Calculated properties

Crystal & Space group & Method & Result \\
\hline
Mo$_{12}$Mg$_7$Rb$_2$O$_{32}$ & R$\bar{3}$m, rhombohedral & DFT-r2SCAN & D$_{calc}$ 5.21 g/cm^3; energy above the lowest-energy combination of other phases 42 meV per atom; E$_{coh}$ 5.59 eV/atom \\
Sm2LuMnO6 & P21/c & r2SCAN+U & D$_{calc}$ 7.99 g/cm^3; energy above the lowest-energy combination of other phases 49 meV per atom \\